First-principles data

Formula & Symmetry & Functional & Average distance between Y and its 6 nearest neighbours [Å] & Average distance between Lu and its 6 nearest neighbours [Å] \\
\hline
Na$_3$Y$_2$LuS$_6$ & C2/m, monoclinic & PBEsol & 2.718 & 2.678 \\